Simulation summary

1. LaFeGe$_{3}$ (I4mm, #107): r²SCAN unscreened Drude plasma frequency ħω_p 3.35 eV, lowest plasmon energy 15.62 eV, solar absorptance of an opaque sample 44 %, T$_{vis}$ of a 10 nm film 18 %, width of the hyperbolic frequency range 0.00 eV, average interband ε₂ between 800 and 2500 nm 32
2. BaRhGa6 (P4/mmm): r²SCAN ħω_p 4.91 eV, v$_{F}$,rms 6.89 ×10⁵ m/s, interconnect figure of merit ρλ 15.4 ×10⁻¹⁶ Ω m², plasma frequency along the direction where it is lowest 3.51 eV, ħω_p (max) 5.48 eV, ρλ product along the best axis 12.5 ×10⁻¹⁶ Ω m²
3. SrSnS$_{2}$ (Cm, #8): r2SCAN+rVV10 heat of formation -1.48 eV/atom
4. Cs$_{2}$YScTe$_{4}$ (P2/m, #10): r²SCAN r2SCAN E$_{g}$ w/o SOC 1.30 eV